Calculated properties

Cd(BH4)2 in P-4n2; r2SCAN; scattering efficiency of the strongest Raman line between 1800 and 2800 cm⁻¹: 317.0 10⁻⁹ per cm and steradian